DFT results

r2SCAN molecular dynamics run on fluorine-terminated silicon (100) in the 2×1 reconstruction (one F at each end of every dimer), recoil ejection of F from the surface, individual trajectory of fluorine recoiling perpendicularly outward from the very top of the slab, initial kinetic energy 6.914 eV, 1 F–Si bond to the surface, 0 K, 1.18 nm² cell finished: potential energy change at 6.73 fs = 1.66 eV, potential energy change at 14.89 fs = 3.40 eV, potential energy change at 25.39 fs = 4.63 eV, potential energy change at 36.52 fs = 5.37 eV, potential energy change at 52.98 fs = 5.86 eV, potential energy change at 72.05 fs = 5.93 eV